Calculated properties

- bare NiAl(110), surface Al atom (bonded to 6 Ni and 2 Al, and to Cl of the adsorbate; 0.2 Å above the adsorbate-free surface's top heavy atom; one of 2 alike) beside intact adsorbed MoO2Cl2, coverage 1.08 per nm²: r²SCAN+rVV10 min. Al-Ni bond distance 2.47 Å, longest Al-Ni bond distance 2.68 Å, minimum bond distance r_min(Al–Al) 2.87 Å, maximum Al–Al bond length 2.92 Å, substrate–adsorbate bond distance d(Al–Cl) 2.34 Å